First-principles data

1. orthorhombic C₁₀H₈N₆Se₂Zn (space group Cmce), (0 0 1) surface plane, outermost layer Se, subsurface 2 H, C₂N₂ (out of C₂N₃), C, C₄H₄, C₂N₃, 2 H and Zn, from the bulk band edges: HSE06 electron affinity 3.73 eV